Computed values

With PET-MAD-S 1.6 (machine-learned potential), we obtain for Hf2InC MAX phase a volume of 17 A^3/atom.